amorphous In-Zn oxide (In:Zn = 1:3), Zn atom (bonded to 4 O at 1.91 to 2.00 Å), defect-free, quenched sample 7; r2SCAN (remark: such values missed their lab check; a learned potential made the glass); electric quadrupole interaction constant C_Q(⁶⁷Zn) -15.4 MHz; electric field gradient asymmetry parameter 0.56